Computed values

We ran r²SCAN on Cr segregant at the Ti-terminated Ir(111)/TiN(111) coincidence interface (solute coverage 1 atom per 1.02 nm², 16:13 coincidence cell, 13.9° rotation, TiN strained 0.8% and 0.8%) (remark: this method missed its lab check; an idealized interface, with no sites tried inside the TiN; the conductor would break within itself first) and found that its ΔW_sep per solute atom (Rice-Wang), solute on the Ir fracture surface, negative for embrittlement is -0.36 eV and its change in ideal work of separation per area, solute remaining on the Ir surface is -0.06 J/m². We ran RPBE on Ru substituting for Sc at the coincidence interface of Al3Sc(111) with Ta-terminated WC-type TaN(0001) (one solute atom per 0.87 nm², matched at 1:4 surface cells, rotated by 0°, TaN strained by -1.6% and -1.6%) (remark: the same calculation in r2SCAN missed its lab check; an idealized interface, with no sites tried inside the TaN; the conductor would break within itself first) and found that its solute-induced change in the work of separation per solute atom in the Rice-Wang model, solute on the TaN side after fracture (negative = embrittling) is 1.52 eV. We ran PBEsol on interstitial F at the coincidence interface of B20 CoSi(001) with TiN(001) (one solute atom per 0.77 nm², matched at 4:9 surface cells, rotated by 0°, TiN strained by -2.4% and -2.4%) (remark: the same calculation in r2SCAN missed its lab check; an idealized interface, with no sites tried inside the TiN; the interface was relaxed in a higher electronic state) and found that its solute-induced change in the work of separation per solute atom in the Rice-Wang model, solute on the CoSi side after fracture (negative = embrittling) is -2.02 eV. When W_Al at the coincidence-site-lattice interface between Al-terminated θ-CuAl2(001) and Ta-terminated WC-type TaN(0001) (solute coverage 1 atom per 1.08 nm², 3:15 coincidence cell, 15° rotation, TaN strained 0.1% and -3.7%) is calculated with r²SCAN (remark: this method missed its lab check; an idealized interface, with no sites tried inside the TaN; a lower, rearranged form isn't counted; the host has moments that may be an artifact; the conductor would break within itself first; the fracture surfaces are metastable), the solute-induced change in the work of separation per solute atom in the Rice-Wang model, solute on the CuAl2 side after fracture (negative = embrittling) is -0.85 eV and the areal change in work of separation caused by the solute (negative if embrittling), solute on the CuAl2 fracture surface is -0.13 J/m². When Pt at the Ru(0001)/TiN(111) coincidence interface with Ti-terminated TiN (solute coverage 1 atom per 1.01 nm², 16:13 coincidence cell, 13.9° rotation, TiN strained 0.3% and 0.3%) is calculated with PBEsol (remark: the same calculation in r2SCAN missed its lab check; an idealized interface, with no sites tried inside the TiN; the conductor would break within itself first), the ΔW_sep per solute atom (Rice-Wang), solute on the Ru fracture surface, negative for embrittlement is 0.01 eV. When substitutional As on a Si site at the tetragonal MoSi2(110)/bcc Ta(110) coincidence interface (one solute atom per 1.06 nm², with Ta strained 1.4% and -3.1% to fit a 3:7 surface-cell match at 24.7° rotation) is calculated with PBEsol (remark: the same calculation in r2SCAN missed its lab check; an idealized interface, with no sites tried inside the Ta; the conductor would break within itself first), the ΔW_sep per solute atom (Rice-Wang), solute on the Ta fracture surface, negative for embrittlement is -1.03 eV. We ran PBEsol on Cl substituting for Ni at the coincidence interface of Si-terminated NiSi2(111) with O-terminated α-quartz SiO2(0001) (solute coverage 1 atom per 0.88 nm², 7:4 coincidence cell, 19.1° rotation, SiO2 strained 2.4% and 2.4%) (remark: the same calculation in r2SCAN missed its lab check; an idealized interface, with no sites tried inside the SiO2; the partner has distorted; a lower, rearranged form isn't counted; the conductor would break within itself first; the bare oxygen-rich face may have a lower form) and found that its solute-induced change in the work of separation per solute atom in the Rice-Wang model, solute on the NiSi2 side after fracture (negative = embrittling) is -1.13 eV. We ran PBEsol on Zn at the Σ13 symmetric tilt grain boundary of fcc Cu with boundary plane (431) and tilt axis [-111] (solute coverage of one atom per 0.98 nm²) (remark: only its sign in r2SCAN was checked against measurements) and found that its change in ideal work of separation per segregant atom, Rice-Wang thermodynamic model, segregant at its most favourable site on either fracture surface (negative if embrittling) is -0.19 eV. We ran r²SCAN on Co at the Σ3 symmetric tilt boundary with (112) boundary plane and [1-10] tilt axis in fcc Ir (solute coverage of one atom per 0.72 nm²) (remark: only its sign was checked against measurements) and found that its change in ideal work of separation per segregant atom, Rice-Wang thermodynamic model, segregant at its most favourable site on either fracture surface (negative if embrittling) is -0.27 eV and its work of separation with solute minus that without, per area (solute at the most stable site of either fracture surface) is -0.06 J/m². When Ti substituting for Al at the coincidence interface of NiAl(110) with Si-terminated 3C-SiC(111) (solute coverage 1 atom per 1.16 nm², 10:14 coincidence cell, 10.9° rotation, SiC strained 1.4% and -0.6%) is calculated with RPBE (remark: the same calculation in r2SCAN missed its lab check; an idealized interface, with no sites tried inside the SiC), the solute-induced change in the work of separation per solute atom in the Rice-Wang model, solute on the NiAl side after fracture (negative = embrittling) is 0.19 eV. When gallium at the coincidence interface of copper (111) with silicon-terminated 3C-SiC(111) (solute coverage 1 atom per 0.72 nm², 13:9 coincidence cell, 13.9° rotation, SiC strained -1.4% and -1.4%) is calculated with RPBE (remark: the same calculation in r2SCAN missed its lab check; an idealized interface, with no sites tried inside the SiC; the conductor would break within itself first), the ΔW_sep per solute atom (Rice-Wang), solute on the Cu fracture surface, negative for embrittlement is -0.30 eV. We ran r²SCAN on an atom of copper replacing aluminum at the coincidence interface joining the (110) face of NiAl to the (0001) face of ruthenium (one solute atom per 0.93 nm², with Ru strained -0.2% and -2.2% to fit a 8:15 surface-cell match at 30° rotation) (remark: this method missed its lab check; an idealized interface, with no sites tried inside the Ru; the conductor would break within itself first) and found that its solute-induced change in the work of separation per solute atom in the Rice-Wang model, solute on the NiAl side after fracture (negative = embrittling) is 0.22 eV and its areal change in work of separation caused by the solute (negative if embrittling), solute on the NiAl fracture surface is 0.04 J/m². When Sb_Si substitutional defect at the coincidence-site interface of tetragonal-phase MoSi2(110) and N-terminated WC-structured TaN(0001) (solute coverage 1 atom per 0.71 nm², 4:9 coincidence cell, 0.1° rotation, TaN strained 2.8% and 2.5%) is calculated with r²SCAN (remark: this method missed its lab check; an idealized interface, with no sites tried inside the TaN; the host has moments that may be an artifact; the fracture surfaces are metastable), the solute-induced change in the work of separation per solute atom in the Rice-Wang model, solute on the TaN side after fracture (negative = embrittling) is -1.22 eV and the areal change in work of separation caused by the solute (negative if embrittling), solute on the TaN fracture surface is -0.28 J/m². We ran PBEsol on an P atom replacing Si at the coincident-lattice interface between tetragonal MoSi2(110) and the (0001) face of Ti (one solute atom per 0.71 nm², with Ti strained 2.8% and 2.5% to fit a 4:9 surface-cell match at 0.1° rotation) (remark: the same calculation in r2SCAN missed its lab check; an idealized interface, with no sites tried inside the Ti; a lower structure may exist; a lower, rearranged form isn't counted; the conductor would break within itself first) and found that its ΔW_sep per solute atom (Rice-Wang), solute on the Ti fracture surface, negative for embrittlement is -0.03 eV. When Al substituting for W at the tetragonal WSi2(110)/N-terminated TiN(111) coincidence interface (solute coverage 1 atom per 0.71 nm², 4:9 coincidence cell, 0.2° rotation, TiN strained 1.2% and 0.4%) is calculated with PBEsol (remark: the same calculation in r2SCAN missed its lab check; an idealized interface, with no sites tried inside the TiN; the fracture surfaces are metastable), the solute-induced change in the work of separation per solute atom in the Rice-Wang model, solute on the WSi2 side after fracture (negative = embrittling) is -0.45 eV. When Cu substituting for Ti at the Σ13 (510)[001] symmetric tilt grain boundary in rock-salt TiN (solute coverage of one atom per 0.91 nm²) is calculated with r²SCAN (remark: not checked against measurements), the change in ideal work of separation per segregant atom, Rice-Wang thermodynamic model, segregant at its most favourable site on either fracture surface (negative if embrittling) is -0.58 eV, the work of separation with solute minus that without, per area (solute at the most stable site of either fracture surface) is -0.10 J/m² and the solute segregation energy to the free surface of TiN, substitutional bulk reference, most favourable site on either fracture surface (negative favours segregation) is -1.36 eV. When Cu impurity at the coincidence-matched Mo(110)/bilayer-graphene heterointerface (solute coverage of one atom per 1.12 nm², surface unit cells matched 16:22, relative rotation 6.2°, -0.1% and -2.6% strain on graphene) is calculated with RPBE+D4 (remark: the same calculation in r2SCAN missed its lab check; an idealized interface, with no sites tried inside the graphene; its dispersion energy is unsure; its electronic state is unsure), the Rice-Wang strengthening energy per solute atom (negative if embrittling) with the solute on the graphene fracture surface is 3.21 eV. We ran r²SCAN on yttrium at the Σ9 (114)[1-10] symmetric tilt grain boundary in bcc molybdenum (solute coverage of one atom per 0.84 nm²) (remark: only its sign was checked against measurements) and found that its change in ideal work of separation per segregant atom, Rice-Wang thermodynamic model, segregant at its most favourable site on either fracture surface (negative if embrittling) is -0.74 eV and its work of separation with solute minus that without, per area (solute at the most stable site of either fracture surface) is -0.14 J/m². When substitutional Ni on the Al site at the Σ3 (111)[1-10] symmetric tilt grain boundary of CsCl-type IrAl (solute coverage of one atom per 0.62 nm²) is calculated with RPBE (remark: not checked against measurements; the fracture surfaces are metastable), the change in ideal work of separation per segregant atom, Rice-Wang thermodynamic model, segregant at its most favourable site on either fracture surface (negative if embrittling) is -0.06 eV. When Sb substituting for Si at the metastable form of the coincidence interface of tetragonal MoSi2(110) with O-terminated α-quartz SiO2(0001) (one solute atom per 1.59 nm², matched at 9:7 surface cells, rotated by 19°, SiO2 strained by 4.4% and 4%) is calculated with PBEsol (remark: the same calculation in r2SCAN missed its lab check; an idealized interface, with no sites tried inside the SiO2; the partner has distorted; the clean interface may be only metastable; the conductor would break within itself first; the fracture surfaces are metastable; the bare oxygen-rich face may have a lower form), the solute-induced change in the work of separation per solute atom in the Rice-Wang model, solute on the MoSi2 side after fracture (negative = embrittling) is -1.53 eV. We ran PBEsol on C11b MoSi2 with Mn substituted on Si sites at the (114)[1-10] symmetric tilt grain boundary (solute coverage of one atom per 0.81 nm²) (remark: not checked against measurements; the fracture surfaces are metastable) and found that its change in ideal work of separation per segregant atom, Rice-Wang thermodynamic model, segregant at its most favourable site on either fracture surface (negative if embrittling) is 1.42 eV. We ran RPBE on Ni substituting for Si at the (131) twin boundary in C54 TiSi2 (one solute atom per 0.73 nm², with a the shortest axis and c the longest) (remark: not checked against measurements) and found that its change in ideal work of separation per segregant atom, Rice-Wang thermodynamic model, segregant at its most favourable site on either fracture surface (negative if embrittling) is 0.26 eV. We ran PBEsol on Mn substituting for Si at the coincidence interface of Si-terminated CoSi2(111) with Ru(0001) (one solute atom per 0.86 nm², matched at 7:13 surface cells, rotated by 5.2°, Ru strained by 2% and 2%) (remark: the same calculation in r2SCAN missed its lab check; an idealized interface, with no sites tried inside the Ru; the conductor would break within itself first) and found that its ΔW_sep per solute atom (Rice-Wang), solute on the Ru fracture surface, negative for embrittlement is 2.04 eV. When a Ta_Al substitutional defect at the Σ5 (310)[001] symmetric tilt GB in CuAl2 (θ) (solute coverage of one atom per 0.91 nm²) is calculated with PBEsol (remark: not checked against measurements), the change in ideal work of separation per segregant atom, Rice-Wang thermodynamic model, segregant at its most favourable site on either fracture surface (negative if embrittling) is 0.29 eV. We ran PBEsol on Nb at the coincidence interface of Cu(111) with Ru(0001) (one solute atom per 0.72 nm², matched at 13:12 surface cells, rotated by 16.1°, Ru strained by -2.7% and -2.7%) (remark: the same calculation in r2SCAN missed its lab check; an idealized interface, with no sites tried inside the Ru; the conductor would break within itself first) and found that its ΔW_sep per solute atom (Rice-Wang), solute on the Cu fracture surface, negative for embrittlement is 0.97 eV. When the Σ3 [1-10](111) symmetric tilt grain boundary in NiAl of CsCl type, doped with B on an interstitial site (solute coverage of one atom per 0.57 nm²) is calculated with PBEsol (remark: not checked against measurements; the fracture surfaces are metastable), the Rice-Wang change in work of separation per solute atom, solute left in its as-cleaved position (negative if embrittling) is -1.08 eV. When Rh (fcc) sigma-9 (114)[1-10] symmetric tilt boundary containing Ni (solute coverage of one atom per 1.23 nm²) is calculated with r²SCAN (remark: only its sign was checked against measurements; the host has moments that may be an artifact; the fracture surfaces are metastable), the change in ideal work of separation per segregant atom, Rice-Wang thermodynamic model, segregant at its most favourable site on either fracture surface (negative if embrittling) is -0.13 eV and the work of separation with solute minus that without, per area (solute at the most stable site of either fracture surface) is -0.02 J/m². When Cl at the Ru(0001)/N-terminated WC-type TaN(0001) coincidence interface (solute coverage 1 atom per 1.01 nm², 16:13 coincidence cell, 13.9° rotation, TaN strained 2.2% and 2.2%) is calculated with PBEsol (remark: the same calculation in r2SCAN missed its lab check; an idealized interface, with no sites tried inside the TaN; the fracture surfaces are metastable), the solute-induced change in the work of separation per solute atom in the Rice-Wang model, solute on the TaN side after fracture (negative = embrittling) is -4.81 eV. We ran RPBE on Cu in place of Sc at the Al3Sc(111)/SiC(111) (3C polytype, Si-terminated) coincidence interface (solute coverage 1 atom per 1.16 nm², 4:13 coincidence cell, 13.9° rotation, SiC strained 4.1% and 4.1%) (remark: the same calculation in r2SCAN missed its lab check; an idealized interface, with no sites tried inside the SiC; the conductor would break within itself first; includes a transfer of charge that parted faces wouldn't have) and found that its solute-induced change in the work of separation per solute atom in the Rice-Wang model, solute on the SiC side after fracture (negative = embrittling) is 1.44 eV. We ran RPBE on Co-segregated Cu(111)/Mo(110) coincidence interface (one solute atom per 1.11 nm², with Mo strained 0.3% and -1.7% to fit a 10:8 surface-cell match at 5.3° rotation) (remark: the same calculation in r2SCAN missed its lab check; an idealized interface, with no sites tried inside the Mo; the conductor would break within itself first) and found that its ΔW_sep per solute atom (Rice-Wang), solute on the Mo fracture surface, negative for embrittlement is 0.16 eV. We ran PBEsol on F segregated to the (21-31) twin boundary of hcp Ru (solute coverage of one atom per 0.93 nm²) (remark: only its sign in r2SCAN was checked against measurements) and found that its change in ideal work of separation per segregant atom, Rice-Wang thermodynamic model, segregant at its most favourable site on either fracture surface (negative if embrittling) is -3.64 eV. When substitutional Ru on the Cu sublattice at the Al-terminated θ-CuAl2(001)/TiN(001) coincidence interface (solute coverage 1 atom per 0.72 nm², 1:4 coincidence cell, 0° rotation, TiN strained 0.3% and 0.3%) is calculated with r²SCAN (remark: this method missed its lab check; an idealized interface, with no sites tried inside the TiN), the solute-induced change in the work of separation per solute atom in the Rice-Wang model, solute on the TiN side after fracture (negative = embrittling) is 5.94 eV and the areal change in work of separation caused by the solute (negative if embrittling), solute on the TiN fracture surface is 1.32 J/m².